DFT results

compound & symmetry & theory & colour CIELAB (L*) & colour CIELAB (a*) & colour CIELAB (b*) & colour CIELAB (C*) \\
\hline
CaCuZn & Pmma, orthorhombic & DFT-r2SCAN & 85 & -1 & 2 & 2 \\
Nb₈RhSi₂Sb₄ & I-42m, tetragonal & DFT-r2SCAN & 78 & 2 & 3 & 4 \\
CoAl₃ & C2/m, monoclinic & DFT-r2SCAN & 76 & 1 & -2 & 3 \\
VIr₂Pt & P4/mmm, tetragonal & DFT-r2SCAN & 85 & 0.00 & -1 & 1 \\
IrPd₃Ga₄ & R3, rhombohedral & DFT-r2SCAN & 75 & -2 & 0.00 & 2 \\
PdCu₂AgAu & C2/m, monoclinic & DFT-r2SCAN & 82 & 1 & 5 & 6 \\
Ba₂CaZn₆ & P6/mmm, hexagonal & DFT-r2SCAN & 85 & -3 & 11 & 11 \\
Ca₂NiPtZn & Imm2, orthorhombic & DFT-r2SCAN & 76 & 0.00 & 7 & 7 \\
HfZrSb & I4/mmm, tetragonal & DFT-r2SCAN & 75 & 4 & 8 & 9 \\
NbNi3 & Pmmn & DFT-r2SCAN & 82 & -1 & -1 & 1 \\
AcThPt₂ & R-3m, rhombohedral & DFT-r2SCAN & 90 & -15 & 15 & 21 \\
Y₄ScAg₅ & P4/mmm, tetragonal & DFT-r2SCAN & 70 & 7 & 6 & 9 \\
CaAgAl₂ & R-3m, rhombohedral & DFT-r2SCAN & 82 & 1 & 3 & 3 \\
Sc₆Ru₅Ga & Immm, orthorhombic & DFT-r2SCAN & 73 & 1 & 5 & 5 \\
AuAsSe & P1, triclinic & DFT-r2SCAN & 73 & 1 & 6 & 6 \\
tetragonal GeP & - & DFT-r2SCAN & 75 & 6 & -8 & 10 \\